First-principles data

According to r2SCAN with semicore states, an O atom (bonded to 1 In and 3 Zn at 1.98 to 2.09 Å) in amorphous oxide of In and Zn in the atomic ratio 1:1 (defect-free, quenched sample 4) (remark: such values missed their lab check; a learned potential made the glass; the sign means little, as η is near 1) has a ¹⁷O quadrupolar coupling constant C_Q of 3.18 MHz. At the DFT (PBEsol) level, the band of the bend of OH bonded to Si (one mode per cell) at the reacting site after the step O-H* + InMe3 → O-InMe2* + CH4 on α-cristobalite SiO₂(101) surface with 4.9 single silanol groups per nm² (1.6 nm² cell) (remark: such values missed their lab check in r2SCAN+rVV10; the product may have lower forms) shows an ω_harm of 1085 cm⁻¹. At the DFT (r2SCAN) level, AlN (P6₃mc) (wurtzite structure, in shear on (11-20) along [0001], other stresses relaxed) (remark: not checked against measurements; approximate; only a few wavevectors were tested) shows an ideal strength (true stress, limited by elastic instability) of 27.4 GPa and an engineering shear strain at which the crystal first becomes unstable of 25.4 %. At the ωB97M-V//ωB97X-D3(BJ) level, gaseous SiH2(OiPr) (name: dihydrido(isopropoxo)silicon) shows a Si 3p character of the excess-electron orbital in the relaxed anion of 66 %, a Si 3s character of the excess-electron orbital in the relaxed anion of 20 %, a H 1s character of the excess-electron orbital in the relaxed anion of 9 % and an RMS radius of the excess-electron orbital in the relaxed anion of 1.8 angstrom. At the hybrid DFT (HSE06) level, a fluorine atom occupying an oxygen lattice site in m-ZrO₂ (threefold O site, charge +1) shows an on-site spring constant k_min of fluorine in the most compliant direction of 2.9 eV/Å², an on-site IFC of F (intermediate axis) of 8.0 eV/Å² and a F self-force constant along the stiffest principal axis of 15.1 eV/Å². According to hybrid DFT (HSE06), wurtzite AlN with Mg on 16.7% of the cation sites and Sn on 16.7% of the cation sites (stress-free, one quasi-random Al32Mg8Sn8N48 cell) (remark: the same calculation in r2SCAN+rVV10 missed its lab check) has a squared thickness-mode coupling factor k_t² of 7.8 %. At the DFT (PBEsol) level, Si on Pd's site paired with one Pd vacancy in PdSi (Pnma) (remark: not checked against measurements) shows a pair binding energy (> 0 is attractive) for Pd vacancy and Si on Pd's site of 0.19 eV. According to transition-state theory on r2SCAN+rVV10, one CO2 molecule in amorphous Si₄O₅N₂ network (at one cell's bottleneck, in a ring of 8 Si, 3 N and 5 O atoms, centred 1.88 Å from the nearest atom of the undisturbed glass, closest contact C to O 2.39 Å) (remark: not checked against measurements; a learned potential made the glass; for the intact gas, which may also react with the glass; uncertain by an order of magnitude or more; a real film may be far more permeable) has a log10 permeability coefficient (mol m⁻¹ s⁻¹ Pa⁻¹) for that cell at 25 °C, dilute gas of -34.1, a log10 permeability coefficient (mol m⁻¹ s⁻¹ Pa⁻¹) for that cell at 200 °C, dilute gas of -27.4, a log10 permeability coefficient (mol m⁻¹ s⁻¹ Pa⁻¹) for that cell at 400 °C, dilute gas of -24.0 and a log10 permeability coefficient (mol m⁻¹ s⁻¹ Pa⁻¹) for that cell at 900 °C, dilute gas of -20.4. According to hybrid DFT (HSE06), LaRhSi₃ (I4mm) (r2SCAN structure) has a ballistic conductance per unit area across the (001) plane of 0.382 ×10¹⁵ S/m², a ballistic conductance per unit area across the (100) plane of 0.424 ×10¹⁵ S/m², a ballistic conductance per unit area across the (110) plane of 0.441 ×10¹⁵ S/m², a ballistic conductance per unit area across the (101) plane of 0.434 ×10¹⁵ S/m² and a ballistic conductance per unit area across the (111) plane of 0.440 ×10¹⁵ S/m². At the DFT (r2SCAN) level, tetragonal (P42/nmc) HfO2 with Ce on 6.25% of the cation sites (clamped to the polar phase's (001) plane at -3% biaxial strain, in its own lowest orientation, one quasi-random Hf30Ce2O64 cell) (remark: the same calculation in r2SCAN+rVV10 missed its lab check; functionals disagree widely) shows a one third of the trace of the static dielectric tensor at fixed strain of 65.7, a zero-frequency relative permittivity along the film normal at constant strain, with the tetrad axis parallel to the normal of 17.8, a smallest principal component of the clamped static dielectric tensor of 17.8, a median principal value of the static relative permittivity tensor, constant strain of 72.0 and a greatest principal value of the static relative permittivity tensor at zero strain change of 107.2. According to transition-state theory on r2SCAN+rVV10, the reaction SiH2* → SiH* + H* (decomposition of an adsorbed fragment; the group's H moves to a surface Ge atom that is bonded to its site) bridging neighbouring atoms of two dimers in one row (Ge and Ge) on otherwise uncovered germanium (001) surface with 2×1 periodicity (2.56 nm² cell) (remark: this method missed its lab check on barriers) has a base-10 logarithm of the barrier-crossing rate constant in s⁻¹ at 300 °C of 3.9, a base-10 logarithm of the barrier-crossing rate constant in s⁻¹ at 400 °C of 5.3 and a base-10 logarithm of the barrier-crossing rate constant in s⁻¹ at 500 °C of 6.3. At the transition-state theory on RPBE//r2SCAN+rVV10 level, the reaction SiHCl3(g) → SiHCl2* + Cl* (dissociative adsorption) at neighbouring atoms of two dimers in one row (bare Ge and bare Ge) on H-terminated Si(001)-(2×1) except at the reaction site (2.36 nm² cell) (remark: r2SCAN+rVV10 missed its lab check on barriers) shows a log10 r (r in s⁻¹ per free site), from the gas phase at 1 Torr and 400 °C of -3.3, a log10 r (r in s⁻¹ per free site), from the gas phase at 1 Torr and 600 °C of -2.2, a log10 r (r in s⁻¹ per free site), from the gas phase at 1 Torr and 800 °C of -1.4 and a log10 r (r in s⁻¹ per free site), from the gas phase at 1 Torr and 1000 °C of -0.9.